First-principles data

crystal; space group; expt.; method; static dielectric constant
Cs1 Cu1 Se4 Ti1 Zn1; P2; -; HSEsol; 6.5
Al2 Be1 N4 Si1; Pc; -; r2SCAN; 8.6
Bi2 O7 Ti2; Ima2; Bi2 O7 Ti2 (Fd-3m): static permittivity = 104; r2SCANh; 68.1
C18 Si17; R3; -; r2SCAN; 9.9
Ga1 N3 W1; Cc; -; r2SCANh; 8.7
BaPbTi2O6; I4mm; -; r2SCANh; 73.6
rhombohedral BaTiO₃; -; static permittivity = 500 (trigonal, 173 to 203 K, approximate, below 1e8 Hz); r2SCAN; 38.8
O6 Ru1 Ti1 Y1; C2/m; -; HSE06; 30.9